Al$_{2}$O$_{3}$-HfO$_{2}$-TiO$_{2}$ glass (molar ratio 27.4:36.9:35.7); r2SCAN+rVV10 (remark: a learned potential made the glass); gravimetric density 5.671 g/cc; elastic modulus (E) 154 GPa; mean number of nearest neighbours around a cation 5.56; average bond length d$_{avg}$ 1.960 angstrom; ΔE$_{form}$ -3.40 eV atom⁻¹
Al$_{2}$O$_{3}$-SiO$_{2}$-K$_{2}$O-SrO glass (molar ratio 25:50:17.9:7.1); r2SCAN with HSE06's shift (remark: a learned potential made the glass); calculated E$_{Tauc}$ 5.82 eV; n at 633 nm 1.514
HfO$_{2}$-SiO$_{2}$ glass (molar ratio 53:47); DFT (r2SCAN) (remark: a learned potential made the glass); static dielectric constant 10.9
Si$_{0.7}$Y$_{0.16}$Mg$_{0.14}$O$_{0.41}$N$_{0.91}$ glass; DFT (r2SCAN) (remark: a learned potential made the glass); static dielectric constant 11.0
Te$_{34}$Ge$_{33}$Si$_{33}$ glass; r2SCAN+rVV10 (remark: a learned potential made the glass); gravimetric density 4.594 g/cc; elastic modulus (E) 47.1 GPa; mean coordination 3.32; average bond length d$_{avg}$ 2.509 angstrom; ΔE$_{form}$ 0.107 eV atom⁻¹
glassy Co$_{58}$P$_{25}$B$_{12}$Fe$_{5}$; DFT (r2SCAN) (remark: a learned potential made the glass); gravimetric density 7.337 g/cc; mean coordination 10.9; average bond length d$_{avg}$ 2.397 angstrom; ΔE$_{form}$ -0.185 eV atom⁻¹
amorphous Si90La10 oxide; DFT (r2SCAN) (remark: a learned potential made the glass); static dielectric constant 5.96
amorphous Sn42Zn32In26 oxide; DFT (r2SCAN) (remark: a learned potential made the glass); static dielectric constant 14.1